Ge on Si's site near the interface of SiO2 on Si0.5Ge0.5(001) strained to Si (3.0 Å into the amorphous SiO2 from interface 1, at a site bonded to 4 O) was studied in HISS (remark: one site in one model; shallow levels aren't counted), where its equilibrium defect charge state across the full band gap of Si₀.₅Ge₀.₅ equals 0.00 e.